Simulation summary

formula	method	formation energy with respect to the atom in crystalline silicon [eV]
Si hopping along O-Si⁴⁺-O at a Si(001)/SiO2 interface, model A (around 1: Si-O-Si 118° and 132°)	r²SCAN (VASP, relaxed, arrangements: 2, force limit: 0.01)	4.77